compound & symmetry & system & theory & average surface energy of the equilibrium crystal shape [J/m²] & area fraction of the dominant facet family in the Wulff shape [%] & Wulff shape flatness & elongation of the equilibrium crystal shape & Wulff shape sphericity Ψ & formation energy E$_{f}$ of 5 nm NPs [eV/atom] \\
\hline
Dy2CF2 & P-3m1 & face: (0 0 1) & r2SCAN+rVV10 & 0.88 & 54 & 2.11 & 1 & 0.77 & -2.656 \\